| Crystal | Space group | Case | Method | Remark | Result |
|---|---|---|---|---|---|
| a-Ga2O3 | - | Ga atom (bonded to 5 O; 3.86 Å from the defect) at interstitial H (charge -1; as H on metal; nearest metals Ga at 1.5 Å, Ga at 2.7 Å, Ga at 2.9 Å, Ga at 3.1 Å and Ga at 3.4 Å) | HSE06 on r²SCAN geometries | such values missed their lab check; a learned potential made the glass; usually not the lowest form at this charge | ⁷¹Ga NMR quadrupolar coupling parameter C_Q -11.0 MHz |
| zinc-blende AlP | F-43m | Sn on P's site, charge -1, no free-carrier scattering, 1e20 defects/cm³ | r²SCAN + T-matrix and Boltzmann transport | this method missed its lab check on dopants that give free carriers; the defect's scattering is probably a little low | mean phonon-defect scattering rate τ⁻¹ at 1 THz from the force-constant perturbation VK alone 0.041 ns⁻¹; mean phonon-defect scattering rate τ⁻¹ at 1.5 THz from the force-constant perturbation VK alone 0.23 ns⁻¹; mean phonon-defect scattering rate τ⁻¹ at 2 THz from the force-constant perturbation VK alone 0.94 ns⁻¹; mean phonon-defect scattering rate τ⁻¹ at 3 THz from the force-constant perturbation VK alone 13 ns⁻¹; mean phonon-defect scattering rate τ⁻¹ at 4 THz from the force-constant perturbation VK alone 84 ns⁻¹; mean phonon-defect scattering rate τ⁻¹ at 6 THz from the force-constant perturbation VK alone 67 ns⁻¹ |
| low-density non-crystalline InGaZnO4 (mass density 5.53 g/cm³) | - | Zn atom (bonded to 5 O; 3.97 Å from the defect) at interstitial H (charge -1; as H on metal; nearest metals In at 1.9 Å, In at 2.3 Å, Ga at 3.2 Å, In at 3.2 Å and In at 3.3 Å) | HSE06 on r²SCAN geometries | such values missed their lab check; a learned potential made the glass; usually not the lowest form at this charge | zinc-67 quadrupolar coupling C_Q 17.2 MHz |
| a regular Hf-O bond near the interface of amorphous HfO2 on amorphous SiO2 | - | 2.1 Å into the amorphous HfO2 from interface 1, total charge 0, reaction: Hf-O + H2 → Hf-H + H-O | r2SCAN | one path at one site in one model; only H's modes are counted; not checked against measurements | ZPE correction to Ea,fwd with ordinary hydrogen (protium) 0.054 eV; ZPE correction to Ea,fwd with D in place of H 0.038 eV; ΔZPE of the reverse barrier with hydrogen -0.123 eV; ZPE(transition state) − ZPE(final state) for deuterium -0.087 eV; reaction ZPE change, products minus reactants, with ¹H 0.176 eV; ZPE(final state) − ZPE(initial state), D isotope 0.125 eV |
| bixbyite In2O3 | Ia-3 | Mg on In's site next to a vacancy of In, charge 0, spin 1, on the In site with 6 O at a mean 2.18 Å and the In site with 6 O at a mean 2.19 Å, about C1 symmetry, nucleus: In with 5 O at 2.08 to 2.18 Å, 3.62 Å from the atom with the most spin | HSE06 | - | ¹¹⁵In nuclear quadrupole coupling constant 348 MHz; EFG asymmetry parameter η 0.05; net spin within the atom's Voronoi cell 0.002 electrons; Ns↑ − Ns↓ in the atom's PAW sphere -0.001 electrons; atomic d spin population ρd (PAW sphere) 0.001 electrons |
| hcp Ru | P63/mmc | Ga migration by the vacancy mechanism, path: the lowest for long-range travel, on Ru's site, paired with a vacancy of Ru | RPBE | - | activation barrier for hopping 2.02 eV |
| the gas-phase dissociative ionization e⁻ + Nb(NtBu)H2 → Nb(NtBu)H⁺ + H + 2 e⁻ | - | - | r²SCAN-D4//ωB97X-D3(BJ) | not checked against measurements | 0 K thermochemical limit for the reaction 9.54 eV |
| a-SiO2 (4.1 Si-CH3/nm²) | - | O atom (in C5H10O2; bonded to C, and to Si of the surface) of reacted tBuCOOH (turned into C6H13O2 (with CH3 from the slab, on Si)), at a coverage of 0.69/nm² | r²SCAN on r²SCAN+rVV10 geometries | one small patch, and a learned potential made the glass; other products may be lower | Q_Bader of O (ground state) -1.40 e; Bader atomic charge q(O) in the core-hole final state, hole charge counted -0.80 e; change in adsorbate Bader electron population from the ground state to the core-hole state (overestimates electron transfer) 0.30 |
| bare TiN(100) surface | - | C atom (bonded to 2 H and 2 C; one of 2 alike) of intact adsorbed BuOH, at a coverage of 0.86/nm² | RPBE ΔSCF on r²SCAN+rVV10 geometries | its lab check passed, but had no case like this; the hole is probably overscreened in this small cell | C 1s binding energy (referenced to the Fermi level, calibrated to one measured line) 286.39 eV |
| IrPdB | Fdd2, orthorhombic | relaxed using the r2SCAN functional, c the shortest axis and b the longest | r²SCAN + Boltzmann transport with a constant mean free path | not checked against measurements | orbital contribution to the transverse MR ratio (3-axis avg., B·λ = 100 T·nm) 1.7 %; orbital contribution to the transverse MR ratio (3-axis avg., B·λ = 1000 T·nm) 50 %; longitudinal Lorentz-force magnetoresistance Δρ/ρ0 (three-axis mean, B × mean free path = 100 T nm) 0.99 %; longitudinal Lorentz-force magnetoresistance Δρ/ρ0 (three-axis mean, B × mean free path = 1000 T nm) 22 % |
| the gas-phase dissociation InMe2(NiPr2) → InMe(NiPr2) + CH3 | - | - | ωB97M-V//ωB97X-D3(BJ) | not checked against measurements | bond cleavage energy at 0 K 2.77 eV |
| MgO (magnesium monoxide) | Fm-3m, cubic | complex of O-site N and the H interstitial, most stable configuration of each charge state | DD-r²SCAN | the pair may not be bound; not checked against measurements | lowest eigenvalue of the elastic dipole tensor in charge state -2, with the Fermi level at the VBM (positive for lattice expansion) 17.5 eV; P2 (principal elastic dipole components ordered P1 ≤ P2 ≤ P3, positive = expansive), q = -2, EF = E_VBM 19.7 eV; largest eigenvalue of the defect force-dipole tensor at charge -2, with the Fermi level at the valence band edge (positive when the defect expands the lattice) 20.9 eV |